DFT-PBEsol run on Sn2CO2, atomically thin sheet, +1.5% in-plane biaxial strain finished: strain energy = 3.328 meV/atom, avg. in-plane σ2D (tension > 0) = 1.634 N/m
SCAN run on MoCoSi4 (space group #166), pressure: 1.5 GPa finished: average DOS within approximately ±0.2 eV of the Fermi level = 0.333 states/eV per atom